Simulation summary

Compound	Space group	Method	Remark	V/N [Å3/atom]
Y2Sc8AlGaN12	Cm	PBEsol	doubtful: it relaxed to a cell whose proportions differ from the given one's by over 8%	11.3
CoPt5Ni4	P4/mmm	r²SCAN	-	13.2
Hf4NbMoC2N4	P1	PBEsol	-	11.2
Mg4BeZnS4Se2	Amm2	PET-OMat-S+D3(BJ) (machine-learned potential)	-	17.2